{"formula": "InTe", "sg": "Fm-3m", "case": "Cu substituting for In, 1 in 16", "xc": "DFT-HSE06", "remark": "doubtful", "energy of substitution [eV]": 0.43}
{"formula": "TaHf2TiSe8", "sg": "P2/m", "case": "Nb atom occupying a Hf lattice site (Nb_{Hf}) (site 1 of 2), 1 out of 4", "xc": "optB88-vdW", "remark": "doubtful: it includes the strain energy of another functional's geometry", "energy of substitution [eV]": 1.80}
{"formula": "LiLaC2N4", "sg": "P21/m", "case": "Cd substituting for Li, 1 in 4", "xc": "MACE-MPA-0 (machine-learned potential)", "energy of substitution [eV]": 2.86}
{"formula": "chromium", "sg": "Pm-3n", "case": "substitutional Al atom (Al_{Cr}) (12-fold site), 1 out of 32", "xc": "DFT-r2SCAN", "energy of substitution [eV]": -0.07}
{"formula": "Co2Ta9S6", "sg": "P-62m", "case": "Ni atom occupying a Co lattice site (Ni_{Co}), 1 out of 4", "xc": "DFT-PBEsol", "energy of substitution [eV]": -0.01}
{"formula": "Pd3Se8", "sg": "R-3", "case": "Cu atom occupying a Pd lattice site (Cu_{Pd}), 1 out of 9", "xc": "DFT-HSE06", "remark": "doubtful: it includes the strain energy of another functional's geometry", "energy of substitution [eV]": 0.51}
{"formula": "TaNbW6", "sg": "P4/mmm", "case": "Hf substituting for Ta, 1 in 4", "xc": "MACE-MPA-0 (machine-learned potential)", "energy of substitution [eV]": 0.62}
{"formula": "L12 Co3V", "case": "Ga atom occupying a Co lattice site (Ga_{Co}), 1 out of 24", "xc": "r2SCAN+rVV10", "energy of substitution [eV]": -0.42}